crystal	system	theory	Zr-O Wiberg bond order (bond to the leaving group)	intrinsic atomic orbital charge on the central Zr [e]	intrinsic atomic orbital charge on the leaving O [e]	Zr-O Wiberg bond order (forming bond)
3rd TS for Zr-O cleavage with HF2⁻(aq) as the etching species and the Zr(OH)3-OZr(OH)3 cluster standing in for ZrO2	4 further explicit waters, etchant at 1 mol/L, a path on which the metal first binds the new group; at this point: Zr-O forms and Zr-O breaks	ωB97M-V/SMD//B3LYP-D4	0.08	1.78	-0.85	0.27